Calculations on an In atom (neighbours O at 2.03, 2.09, 2.20, 2.24 and 2.34 Å; nearest metal Zn at 2.88 Å; 2.65 Å from the defect) at interstitial H (charge +1; as a hydroxyl; nearest metals Zn at 2.5 Å, Zn at 2.6 Å, In at 2.7 Å, Zn at 2.9 Å and Zn at 3.0 Å) in amorphous InGaZnO4 (cooled at 3 K/ps) with LAK ΔSCF on r2SCAN geometries (remark: not checked against measurements; a learned potential made the glass; without the cell's charged background, about 0.2 eV higher per unit of positive charge) yield an In 3d XPS binding energy shift vs. the mean over In atoms in the defect-free film of 0.63 eV.